First-principles data

Compound	Method	Remark	Result
Ta3B4 on top of Si (111)	r2SCAN with HSE06 band edges	this method failed its lab check	electron barrier 0.43 eV; hole barrier 0.69 eV
Pnma Ni2Si(001) on P213 RuSi(100)	r2SCAN+rVV10 with HSE06 band edges	this method failed a lab check: a barrier's change between two metals on one substrate	electron barrier 0.44 eV; hole barrier 0.26 eV
P-3m1 La2O3(0001) on Fm-3m Ir(110)	r2SCAN+rVV10	this method missed its lab check	electronic permittivity of the film along the normal 4.42
tetragonal CaHI (001)/trigonal BaMg2As2 (0001) interface	r2SCAN+rVV10 with HSE06 band edges	-	valence offset (film less substrate) -2.80 eV; conduction offset (film less substrate) -0.45 eV
tetragonal Sn (100) grown on orthorhombic Te2SO7 (110)	r2SCAN+rVV10	this method failed a lab check: work of separation	work of separation 0.55 J/m²
CuAu (101)/TiO2-terminated BaTiO3 (001) (cubic perovskite structure) stack	r2SCAN+rVV10	-	spacing 2.24 Å
Os on Ge(110)	r2SCAN meta-GGA	-	interface energy 1.85 J/m²
chalcopyrite CuAlTe2 (103) grown on tetragonal AgInS2 (103)	r2SCAN+rVV10	-	work of separation 1.54 J/m²; shortest distance across 2.25 Å; interface dipole -0.32 eV
CoAl on top of diamond (111)	r2SCAN with HSE06 band edges	this method failed its lab check	electron barrier 4.45 eV; hole barrier 0.85 eV
Fm-3m ZrO2(111) on monolayer MoTe2	r2SCAN+rVV10	this method missed its lab check	electronic permittivity of the film along the normal 5.34
CoAl (110)/TiSi2 (010) (C49 structure) stack	r2SCAN+rVV10	-	work of separation 3.18 J/m²; work of adhesion (at most twice the metal's surface energy) 3.18 J/m²; contact angle 79 degrees; spacing 1.89 Å
ZrBi on top of SiGe (110)	r2SCAN meta-GGA	-	interface energy 0.17 J/m²
Pnma CaZrO3(100) on P21/c La2Si2O7(011)	r2SCAN+rVV10 with HSE06 band edges	-	valence offset (film less substrate) -0.07 eV; conduction offset (film less substrate) -1.39 eV
Mo (110)/LaGaO3 (120) (orthorhombic perovskite structure) stack	r2SCAN+rVV10 with HSE06 band edges	the interface didn't stay intact	electron barrier 1.79 eV
VIr on top of Si (001)	r2SCAN meta-GGA	-	interface energy 0.55 J/m²
Ga0.1875Al0.8125N/AlN heterostructure on a (0001) Ga0.1875Al0.8125N substrate	HSE06 + spin-orbit coupling	-	electron barrier from the first layer into the second 0.370 eV; computed first layer's gap 5.086 eV; computed second layer's gap 5.531 eV
hexagonal MnSb (10-11) grown on monoclinic Pt6Si5 (001)	r2SCAN+rVV10	-	work of separation 2.24 J/m²; shortest distance across 2.49 Å; contact potential -1.61 eV
PtGe2 on top of ZnO (000-1)	r2SCAN with HSE06 band edges	this method failed its lab check	electron barrier 0.15 eV; hole barrier 2.35 eV
Pd (111)/LaOBr (001) (matlockite structure) stack	r2SCAN+rVV10 with HSE06 band edges	-	electron barrier 1.90 eV
GaAs/In0.9375Al0.0625P on GaAs(001)	HSE06 + spin-orbit coupling	-	electron barrier from the first layer into the second -0.063 eV; hole barrier from the first layer into the second 0.335 eV; computed first layer's gap 1.304 eV; computed second layer's gap 1.576 eV
Fe(110) on Al-ended LiAlO2(101) (γ-LiAlO2 structure)	r2SCAN+rVV10	this method failed a lab check: a work of adhesion's change between two substrates	work of separation 1.85 J/m²; work of adhesion (at most twice the metal's surface energy) 1.85 J/m²; contact angle 110 degrees
1L ZrNCl/HfN (100)	r2SCAN+rVV10 with HSE06 band edges	this method failed a lab check: a barrier's change between two contacts, against spectra	electron barrier -0.229 eV; hole barrier 3.11 eV
R-3m Bi(01-12) on R-3m AgInO2(01-12)	r2SCAN+rVV10	this method failed a lab check: work of separation	work of separation 0.70 J/m²
HfNi2Ga on AlGaN2(0001)	r2SCAN with HSE06 band edges	this method failed its lab check	electron barrier 1.17 eV; hole barrier 3.01 eV
YAu on top of ZnO (0001)	r2SCAN with HSE06 band edges	this method failed its lab check	electron barrier -0.99 eV; hole barrier 3.49 eV
W (110)/HfO2 (110) (polar orthorhombic hafnia structure) stack	r2SCAN+rVV10	this method failed a lab check: a work of adhesion's change between two substrates	work of separation 2.00 J/m²; work of adhesion (at most twice the metal's surface energy) 2.00 J/m²; contact angle 119 degrees
Ni3Sn4 on top of GaSb (001)	r2SCAN meta-GGA	-	interface energy 0.67 J/m²
β-Al1.25In0.25Ga0.5O3/β-Ga1.75Al0.25O3 heterostructure on a (010) β-Ga2O3 substrate	a dielectric-dependent hybrid + spin-orbit coupling	this method failed a lab check: barrier for holes	hole barrier from the first layer into the second -0.177 eV
I4/mmm In(001) on P-4m2 Ga2AsP(100) [zincblende (110)]	r2SCAN+rVV10	-	shortest distance across 2.59 Å; interface dipole -0.76 eV
LaZn5 on SiGe(001)	r2SCAN with HSE06 band edges	this method failed its lab check	electron barrier 0.48 eV; hole barrier 0.56 eV
LaPd3 on top of 4H-SiC (0001)	r2SCAN meta-GGA	-	interface energy 1.38 J/m²
Ga0.875Al0.125N/GaN heterostructure on a (0001) GaN substrate	HSE06 + spin-orbit coupling	this method failed a lab check: barrier for holes	hole barrier from the first layer into the second -0.116 eV